formula, symmetry, system, method, remark, result, expt.
RhNiSi₂, #99, -, HSE, -, electronic density of states near the Fermi level (within about 0.2 eV) 0.225 states/eV per atom; mean Fermi velocity ⟨vF⟩ 7.338 10⁵ m/s, -
Sc₃Co₂Pd, #123, -, r2SCAN+rVV10, -, electronic density of states near the Fermi level (within about 0.4 eV) 0.375 states/eV per atom; spin polarization near the Fermi level 41.11 %; largest local spin magnetic moment μ_spin 1.234 μ_B, -
MgZnZr2Rh2, Imma, -, MACE-MPA-0 (machine-learned potential), -, bulk modulus K 103 GPa, -
Li2BaCaSb2, P-3m1, -, MS1, -, hole conductivity effective mass (directional harmonic mean) 0.202 m0, -
YGaF₆, #225, +1% biaxial strain in the (001) plane, GLLB-SC, -, calculated energy gap 11.7 eV, -
MgY₂Co₂, #71, at 1.5 GPa, GGA-PBEsol, -, calculated energy gap 0.0 eV, -
GaAl₃N₄, #12, -3% biaxial strain in the (001) plane, r²SCAN, -, total energy per atom referenced to zero strain 30.84 meV per atom; average in-plane stress (σxx + σyy)/2 (tensile > 0) -20.26 GPa, -
Mg₂SrS₃, #164, -, r²SCAN, -, formation enthalpy -1.9 eV/atom, -
PoCl, #12, -, HSE06+D3(BJ), -, effective mass of electrons 0.23 m0, -
Cs₃RbAu₂P₂, #6, -1.5% biaxial strain in the (001) plane, r²SCAN, doubtful, ε(0) 13, -
K₃Br₂ClF₆, #12, -, HSE, -, calculated energy gap 4.6 eV, -
CaLuSeS, #160, -, GGA-PBEsol, -, lowest zone-center optical phonon frequency (negative if imaginary) 136.4 1/cm, -
W₃Ta₈Mo, #71, at 4 GPa, GGA-PBEsol, without LO-TO splitting, maximum zone-center phonon frequency (no LO-TO splitting) 222 1/cm, -
Hg₅SeTe₄, #119, -, PET-OMat-S (machine-learned potential), -, formation enthalpy -0.2 eV/atom, -
IO₂F (iodyl fluoride), #9, +3% biaxial strain in the (010) plane, rVV10, -, lowest zone-center optical phonon frequency (negative if imaginary) 77.62 1/cm, -
ScGa₄AlN₆, #156, -, GGA-PBEsol, -, formation enthalpy -0.9 eV/atom, -
InGa4AlN6, P3m1, -, LDA, -, cell volume per atom 12 Å3/atom, -
Cs₂TlVSe₄, #121, at 1 GPa, DD-r2SCANH, -, calculated energy gap 2.9 eV, -
VNbWC₃, #107, +1.5% uniaxial strain along [100], r²SCAN, without LO-TO splitting, maximum zone-center phonon frequency (no LO-TO splitting) 755 1/cm, -
Sc2SiTe, R-3m, "+2% biaxial strain in the (10-10) plane, other dimensions held", HSE03+SOC, -, electronic density of states near the Fermi level (within about 0.2 eV) 0.127 states/eV per atom; total energy per atom referenced to zero strain 9.452 meV per atom; average in-plane stress (σxx + σyy)/2 (tensile > 0) 3.146 GPa, -
Zn₅CdTe₅Se, #8, -, GGA-PBEsol, -, calculated energy gap 0.7 eV, -
AlP (aluminium phosphide), #136, "+3% biaxial strain in the (100) plane, other dimensions held", GGA-PBEsol, -, lowest zone-center optical phonon frequency (negative if imaginary) 63.67 1/cm; average high-frequency dielectric constant 8.195; zero-frequency electronic refractive index (directional average) 2.863, "unstrained AlP (F-43m): refractive index = 2.97 (at the band gap energy); unstrained AlP (zinc-blende, F-43m): electronic permittivity = 7.5"
TiCuZn, #194, -, TM, -, formation enthalpy -0.1 eV/atom, -
AgBS₂, #122, -, r²SCAN, doubtful, hole conductivity effective mass (directional harmonic mean) 0.816 m0, -